First-principles data

one W atom on suspended single-layer 1H-WSe2 with two vertically aligned Se vacancies, one per face / HSE06+rVV10 on r2SCAN+rVV10 geometries (remark: not checked against measurements; assumes that the spin changes freely; leaving the opening costs more) / penetration barrier through the sheet from the landing site 1.73 eV
As-doped 3C-SiC (F-43m) with 3.7% of the Si sites substituted (1.8×10²¹ cm⁻³), periodically doped with neutral impurities, r2SCAN cell parameters from before doping, excluding SOC / LAK on r2SCAN geometries (remark: not checked against measurements) / band velocity at the Fermi surface normalized to the undoped band's (corrected for the dopant array's band folding) 0.99 / unfolded spectral weight at the Fermi level 99 % / As-projected weight of the band at E_F 5.1 % / wavefunction weight of the undoped band on the replaced atom at k_F 2.6 %
XeF2 on the fully Si–H terminated Si(110) surface, not dissociated, surface concentration 0.80E14 cm-2 / r2SCAN+rVV10 (remark: at best metastable, as a reacted form is lower in r2SCAN+rVV10) / min. nonbonded d(Xe···H), Xe in adsorbate, H in surface 3.16 Å / largest change in xenon-fluorine bond length on adsorption 0.007 Å
short-circuited NiSi2(111)/wz-Al0.75Y0.25N(0001)/NiSi2(111) heterostructure with each electrode terminated by its Si plane, 8 cation planes thick, ordered alloy with zigzag chains of the rarer cation, fluorite-type NiSi2 strained to fit the film, abrupt single-domain model, at the interface that the polarization points toward / r2SCAN+rVV10 (remark: not checked against measurements) / interface distance d from the film's terminal cations to the electrode's first atomic layer 2.11 Å / electrode rumpling (first atomic layer) 0.12 Å / area-normalized Bader charge of the adjacent half-electrode -3.76 e/nm² / average Bader charge per N atom in the film's outermost N layer -2.31 e / furthest extent of the film's nitrogen beyond its last cation layer towards the electrode 0.17 Å
IGZO (P2/m), O self-interstitial paired with an Al atom occupying a Ga lattice site, host with row-type Ga–Zn order, defect in charge state q = -2 / DFT-r2SCAN / Bader charge of one Zn atom 4.0 Å from the defect center 1.35 e / Bader charge of one O atom 5.2 Å from the defect center -1.30 e
Pca2₁ Hf0.5Zr0.5O2 with 6.25% Ce on the cation sites, (111)-oriented film at -3% epitaxial strain, biaxial, one Hf15Zr15Ce2O64 special quasirandom structure, uniform switching through the Pbcm phase, oxygen ions passing through the cation planes / HSE06 on r2SCAN+rVV10 geometries / calculated bandgap energy (at the transition state) 3.99 eV
*CH2CHCHCH2O + *O → *CH2CHCHCHO + *OH on Rh(111) / rev-vdW-DF2 (remark: not checked against measurements) / reaction energy with each species adsorbed separately -0.27 eV
Ag atom dissolved interstitially in amorphous NbN, largest-void insertion with ionic relaxation, mean of the per-site values / DFT-r2SCAN (remark: not checked against measurements; a learned potential made the glass; the glass settled further at some sites) / dissolution energy relative to bulk Ag 1.55 eV
Ge (Fd-3m) with Sb on 1.56% of the Ge sites (6.8×10²⁰ cm⁻³), periodic array of neutral dopants, at the undoped r2SCAN lattice, no spin-orbit coupling, conduction band edge taken at L / DFT-r2SCAN (remark: not checked against measurements; the sampled k-points may miss some valleys) / E_F relative to the CB edge (undoped host, equal number of excess electrons, jellium countercharge) 0.410 eV
clean RuAl(110), O atom (in Cl2MoO2; bonded to Mo, and to Al of the surface) of reacted MoO2Cl2 (split into Cl2MoO (on Al and Ru) and O (on Al and Ru)), coverage 1.00 × 10¹⁴ cm⁻² / r2SCAN on r2SCAN+rVV10 geometries (remark: other products may be lower) / ground-state Bader charge of O -1.12 e / Bader charge of O with the core hole (hole charge included) -0.77 e / gain in QTAIM electron population of the adsorbate due to the core hole (exaggerates the charge transfer) 0.81
scandium trialuminide (Pm-3m), unsupported Ø 0.8 nm nanowire with [100] axial orientation, made, periodic Al9Sc3 cell of 12 atoms, current parallel to the wire, at 300 K / RPBE on rescaled r2SCAN geometries (remark: not checked against measurements) / ballistic conductance G_b 5.07 G₀ / specific ballistic conductance G_b/A 0.765 ×10¹⁵ S/m² / area-normalized ballistic conductance relative to bulk 1.33 / fraction of bulk conductivity at the same constant scattering time 0.476
polar o-phase (Pca21) HfO2 (101) film with 8 layers of metal ions and vacuum on both sides, polar axis along c, 3 NH3 adsorbed on each surface per 36 Å² cell / r2SCAN+rVV10 (remark: not checked against measurements; it may have no barrier to the lower form; only metastable) / average net atomic charge (Bader) of oxygen with 3 cation neighbors at the polarization's positive face -1.31 e / average cation–OH bond length for 2-fold coordinated OH on the positive polar surface 2.16 Å / average Bader charge q_B of OH bridging 2 cations on the positively polarised face -0.72 e
gaseous SnHBr⁻, doublet, anion of: bromohydridotin / ωB97X-D3(BJ) / zero-point energy 0.146 eV
amorphous In-Ga-Zn oxide (In:Ga:Zn = 2:1:2), O atom (bonded to 3 In and 1 Zn; 3.80 Å from the defect) at interstitial H (charge -1; as a hydroxyl; nearest metals Ga at 2.3 Å, In at 2.4 Å, In at 2.6 Å, Zn at 2.7 Å and In at 2.9 Å) / HSE06 on r2SCAN geometries (remark: such values missed their lab check; a learned potential made the glass; metals trap two of the electrons, and in HSE06 such forms are almost never as stable as charge +1) / electric quadrupole coupling constant C_Q of the O-17 nucleus 2.50 MHz
thermal ALD of Al3Ti on Al-terminated Al3Ti(110) from Ti(CH3CH(CH3)O)4, then Al(N(CH3)2)3, then H2, doses: 10 Pa for 2 s then 100 Pa for 10 s then 100 Pa for 10 s, with 5 s purges / a mean-field microkinetic model on rev-vdW-DF2 (worse than guessing on published processes) (remark: this model missed its lab check; the model has no sink for the precursor's carbon, so any that stays limits growth; saturation is unsure, as dense layers rebuild the surface; no growth of Al3Ti, with solid AlN favoured; that may be false, as this functional puts deposition too far uphill; not yet steady) / net number of Al atoms deposited per unit area per cycle at 200 °C 0.045 atoms/nm² / net number of Ti atoms deposited per unit area per cycle at 200 °C 0.016 atoms/nm² / net number of Al atoms deposited per unit area per cycle at 300 °C 0.013 atoms/nm² / net number of Ti atoms deposited per unit area per cycle at 300 °C 0.00 atoms/nm² / net number of Al atoms deposited per unit area per cycle at 400 °C 0.59 atoms/nm² / net number of Ti atoms deposited per unit area per cycle at 400 °C 0.00 atoms/nm²
M-phase (P21/c) Hf0.5Zr0.5O2 (111) film with 5 layers of metal ions and vacuum on both sides, alternate-plane Hf/Zr ordering, 1 O_ads (peroxo) per 49 Å² on each side / one-shot HSE06 on r2SCAN+rVV10 orbitals and geometries (remark: not checked against measurements; the k-mesh can miss a band edge) / ionisation energy on the higher-vacuum-level side 7.54 eV / IE (lower-E_vac face) 7.45 eV / electron affinity (E_vac − E_C), higher-E_vac face 2.70 eV / E_EA on the low-vacuum-level side of the slab 2.62 eV / calculated bandgap energy (counting any surface states) 4.84 eV
interstitial Cu atom in a-SiO2 with an OH:Si ratio of 1:6, charge state q = 0, lowest-energy site per supercell, averaged over supercells / DFT-r2SCAN (remark: the glass is a bond-switching model) / net Bader charge of Cu 0.91 e / M_tot 1 μB
Al(EtCp)(CH3) adsorbed on Al/Co-terminated CoAl(110) / optB88-vdW//rev-vdW-DF2 (remark: the same calculation in rev-vdW-DF2 missed its lab check) / formation energy E_f with respect to solid aluminum and gaseous CH4 and H2 4.70 eV
layer of CH3O adsorbed on the silicon-terminated (210) face of HfSi (indexed with b < c < a), lateral cell area: 1.07 nm² / rev-vdW-DF2 / electron work function at a surface coverage of 5.6 nm⁻² 3.57 eV / q_Bader per adsorbate (average, 5.6 nm⁻²) -0.58 e / electron work function at a surface coverage of 7.5 nm⁻² 3.44 eV / q_Bader per adsorbate (average, 7.5 nm⁻²) -0.58 e
oxygen vacancy in amorphous mixed Ga–Zn oxide, metal ratio Ga:Zn = 1:5, 150-atom supercell, sample 3 / r2SCAN + transition-state theory (remark: a learned potential made the glass; not checked against measurements) / log10 D (cm²/s) at 100 °C, q = +2 -24.6 / log10 D (cm²/s) at 200 °C, q = +2 -19.8 / log10 D (cm²/s) at 300 °C, q = +2 -16.7 / log10 D (cm²/s) at 400 °C, q = +2 -14.5
reactant complex of the gas-phase reaction Al(CH3CH(CH3)O)(CH3)2 + Si(OCH3)(OSiH3)3 → Al(OSi(OSiH3)3)(CH3CH(CH3)O)(CH3) + C2H6, singlet; second reactant: a molecular model of a methoxy group; surface modeled: silica / r2SCAN-D4//ωB97X-D3(BJ) (remark: not checked against measurements) / 298 K enthalpy referenced to the isolated reactants -97.1 kJ mol⁻¹
gas-phase ligand exchange between SiH(CH3)3 and Al(CH3)3 to form Si(CH3)4 and AlH(CH3)2 / r2SCAN-D4//ωB97X-D3(BJ) (remark: not checked against measurements) / heat of reaction ΔH at 298 K -1.2 kJ mol⁻¹
AlMe2Cl adsorbed on β-Si3N4(0001) with 6.0 NH2 and 6.0 NH per nm², not dissociated, surface concentration 0.67E14 cm-2 / r2SCAN+rVV10 / deformation energy of the substrate 0.45 eV / molecular deformation energy on adsorption 0.51 eV / interaction energy of the deformed adsorbate and surface -2.74 eV / nonlocal vdW term of the adsorption energy -0.31 eV
gas-phase ion-pair formation e⁻ + GaBr3(PMe3) → GaBr2(PMe3)⁺ + Br⁻ + e⁻ / B2GP-PLYP-D3(BJ)//ωB97X-D3(BJ) (remark: not checked against measurements) / thermochemical threshold at 0 K 6.54 eV